Calculations on CuSiO3 (R-3) with DFT-PBEsol (remark: without LO-TO splitting) yield a highest zone-center phonon of 743 cm⁻¹.

Calculations on PtTiTe3S (P3m1) with rVV10 (remark: without LO-TO splitting) yield a highest zone-center phonon of 244 cm⁻¹.